Within r²SCAN, BiHgPb2Pd2 (Fmm2, no. 42) is found to have a total magnetic moment per atom of 0.00 μ_B/atom.
Within r²SCAN, BaPb3Sn2 (P-3m1, no. 164) is found to have a total magnetic moment per atom of 0.00 μ_B/atom.
CuRbS (Cmcm, no. 63) was studied in r²SCAN+rVV10, where its total magnetic moment per atom equals 0.00 μ_B/atom.
Within GGA-PBE, LaSi2Tc2 (I4/mmm, no. 139) is found to have a total magnetic moment per atom of 0.00 μ_B/atom.
Au4NaZn2 (I4/mmm, no. 139) was studied in r²SCAN, where its total magnetic moment per atom equals 0.00 μ_B/atom.
Within r²SCAN+rVV10, CuS8Sb5 (P-1, no. 2) is found to have a total magnetic moment per atom of 0.00 μ_B/atom.
B2EuNaPt6 (P6/mmm, no. 191) was studied in r²SCAN (remark: the magnetic order is undecided), where its total magnetic moment per atom equals 0.00 μ_B/atom.
CsMoNbO6 (Imma, no. 74) was studied in HSE, where its total magnetic moment per atom equals 0.00 μ_B/atom.
AsLiSr (Pnma, no. 62) was studied in HSE06+D3, where its total magnetic moment per atom equals 0.00 μ_B/atom.
Within r²SCAN+rVV10, Al2Si2Y (P-3m1, no. 164) is found to have a total magnetic moment per atom of 0.00 μ_B/atom.
Within HSE, O3PbTi (Cmcm, no. 63) is found to have a total magnetic moment per atom of 0.00 μ_B/atom.
Cu2PdSn (F-43m, no. 216) was studied in r²SCAN+rVV10, where its total magnetic moment per atom equals 0.00 μ_B/atom.
Within r²SCAN+rVV10, TiP-type AsZr (P63/mmc, no. 194) is found to have a total magnetic moment per atom of 0.00 μ_B/atom.
Within r²SCAN+rVV10, NaLi3Zn2I8 (R-3m) is found to have a total magnetic moment per atom of 0.00 μ_B/atom.
Au3KS2 (P-3m1, no. 164) was studied in r²SCANh, where its total magnetic moment per atom equals 0.00 μ_B/atom.
Within r²SCAN+rVV10, ArHfCl3 (P63/mmc) is found to have a total magnetic moment per atom of 0.00 μ_B/atom.
Within r²SCAN+rVV10, I3InMg2Te2 (P3m1, no. 156) is found to have a total magnetic moment per atom of 0.00 μ_B/atom.
Within r²SCAN, GeN2Zn (Pmc21, no. 26) is found to have a total magnetic moment per atom of 0.00 μ_B/atom.
Within r²SCAN+rVV10, BaAuTeCl (P4/nmm) is found to have a total magnetic moment per atom of 0.00 μ_B/atom.
Within r²SCAN, Na5TiNb3O12 (P3) is found to have a total magnetic moment per atom of 0.00 μ_B/atom.
AgS2Sc (P3m1, no. 156) was studied in r²SCAN+rVV10, where its total magnetic moment per atom equals 0.00 μ_B/atom.
Cd3I4Br2 (Pmmn) was studied in r²SCAN+rVV10, where its total magnetic moment per atom equals 0.00 μ_B/atom.
Within r²SCAN, BN2Sm (R-3m, no. 166) (remark: 4f moments left out) is found to have a total magnetic moment per atom of 0.00 μ_B/atom.
Ba2GaO6Ta (Fm-3m, no. 225) was studied in HSE, where its total magnetic moment per atom equals 0.00 μ_B/atom.